Calculated properties

With DFT (PBEsol), we obtain for a neutral vacancy on the Hg sublattice (site 1 of 2) in monoclinic HgZn₂Te₃ (Cm, monoclinic) (calculated in a cell of 36 atoms) (remark: doubtful) a net spin moment of the cell of 0.137 μB and a largest spin moment on one atom of 0.023 μB.

With HSE03, we obtain for a substitutional Cs impurity at the Ba site in monoclinic BaYMnS₄ (P2₁/m, monoclinic) (1/4 substitution) a net spin moment of the cell of 15 μB and a largest spin moment on one atom of 3.623 μB.

With DFT-LDA, we obtain for As substituting for Mg in MgO2 (Pa-3) (1 in 16) a net spin moment of the cell of 1 μB.

With DD-r2SCANH, we obtain for a neutral vacancy on the As sublattice (site 2 of 4) in orthorhombic Ga₅AlAs₄Sb₂ (Pmm2, orthorhombic) (calculated in a cell of 24 atoms) (remark: doubtful) a net spin moment of the cell of 0.000 μB and a largest spin moment on one atom of 0.000 μB.